DFT results

tetragonal Li3MnGa4 (space group No. 139) / r²SCAN / shear modulus G: 34 GPa / Young's modulus E: 83 GPa
tetragonal BaAu2Zn2 (space group No. 129) / r2SCAN+rVV10 / shear modulus G: 15 GPa / Young's modulus E: 42 GPa
rhombohedral PtGe64 (space group No. 166) / r2SCAN+rVV10 / shear modulus G: 53 GPa / Young's modulus E: 127 GPa
tetragonal Ba11In6O3 (space group No. 140) / r²SCAN / shear modulus G: 20 GPa / Young's modulus E: 49 GPa
triclinic Na4CrO5 (space group No. 2) / r2SCAN+U / shear modulus G: 10 GPa / Young's modulus E: 27 GPa
orthorhombic SrGaGe2 (space group No. 63) / r²SCAN / shear modulus G: 12 GPa / Young's modulus E: 34 GPa
tetragonal MgZn4S5 (space group No. 82) / r2SCAN+rVV10 / shear modulus G: 31 GPa / Young's modulus E: 82 GPa
rhombohedral Bi2Sb2Te3Se3 (space group No. 160) / r2SCAN+D4 / shear modulus G: 19 GPa / Young's modulus E: 46 GPa
Rb2ZnSnSe4 (space group I-4) / r²SCAN / shear modulus G: 9 GPa / Young's modulus E: 24 GPa
Sc2FeSi2 (space group C2/m) / r2SCAN+rVV10 / shear modulus G: 80 GPa / Young's modulus E: 194 GPa
orthorhombic RuNbO4 (space group No. 65) / r²SCAN / shear modulus G: 84 GPa / Young's modulus E: 228 GPa
tetragonal Nb8Mn (space group No. 139) / r²SCAN / shear modulus G: 37 GPa / Young's modulus E: 103 GPa
cubic Mg3ZnO4 (space group No. 221) / r²SCAN / shear modulus G: 119 GPa / Young's modulus E: 290 GPa
orthorhombic CdGaSbTe (space group No. 31) / r²SCAN / shear modulus G: 22 GPa / Young's modulus E: 57 GPa
Pt5AgSi (space group P4/mmm) / PBEsol / shear modulus G: 67 GPa / Young's modulus E: 184 GPa
rhombohedral Zr5Tl2C3 (space group No. 166) / r²SCAN / shear modulus G: 90 GPa / Young's modulus E: 222 GPa
tetragonal MgInGaS4 (space group No. 82) / r²SCAN / shear modulus G: 21 GPa / Young's modulus E: 53 GPa
Ho2NiSi3 (space group P6/mmm) / r²SCAN / shear modulus G: 82 GPa / Young's modulus E: 200 GPa
PrRu2B (space group Pnma) / r²SCAN / shear modulus G: 72 GPa / Young's modulus E: 187 GPa
monoclinic Ba2Fe2Ge2N (space group No. 12) / r²SCAN / shear modulus G: 30 GPa / Young's modulus E: 75 GPa
trigonal FeCoGa (space group No. 164) / r²SCAN / shear modulus G: 48 GPa / Young's modulus E: 131 GPa
hexagonal BiZr4Te3 (space group No. 187) / r2SCAN+D4 / shear modulus G: 63 GPa / Young's modulus E: 155 GPa
triclinic Ca8Nb7O19(AsO7)(O2)3 (space group No. 1) / r²SCAN / shear modulus G: 39 GPa / Young's modulus E: 103 GPa
trigonal In2GeSiSe6 (space group No. 157) / r2SCAN+rVV10 / shear modulus G: 18 GPa / Young's modulus E: 46 GPa
inverse perovskite Sc3InN / r2SCAN+rVV10 / shear modulus G: 91.5 GPa / Young's modulus E: 217 GPa
monoclinic Ta6C5 (space group No. 12) / r²SCAN / shear modulus G: 183 GPa / Young's modulus E: 452 GPa
cubic ScHf3N4 (space group No. 221) / PBEsol / shear modulus G: 184 GPa / Young's modulus E: 449 GPa
hexagonal Zr6CoAl2 (space group No. 189) / r²SCAN / shear modulus G: 58 GPa / Young's modulus E: 148 GPa
padmaite (BiPdSe) / r²SCAN / shear modulus G: 31 GPa / Young's modulus E: 82 GPa
orthorhombic LiCo2Ni5 (space group No. 42) / r²SCAN / shear modulus G: 81 GPa / Young's modulus E: 211 GPa
Ti5TaC5 (space group Cm) / r²SCAN / shear modulus G: 175 GPa / Young's modulus E: 416 GPa
Hf2Te (space group P4/nmm) / r2SCAN+rVV10 / shear modulus G: 39 GPa / Young's modulus E: 92 GPa